DFT results

| formula | space group | case | theory | remark | highest phonon wavenumber at q = 0 (without LO–TO splitting) [cm⁻¹] |
|---|---|---|---|---|---|
| ordered GaTe₀.₅S₀.₅ | #186 | at 3 GPa | PET-OMat-S+D3(BJ) (machine-learned potential) | without LO-TO splitting | 320 |